Formula, Method, Remark, Result
the (203)[010] symmetric tilt grain boundary in C11b MoSi2, r²SCAN, not checked against measurements, grain boundary energy (γgb) 2.106 J/m2; area-normalised excess volume 0.29 angstrom
the (21-31) twin boundary in hcp Hf, RPBE, the same calculation in r2SCAN missed its lab check; may depend on the cell's size; the boundary is a wide layer, GBE (grain boundary energy) 0.838 J/m2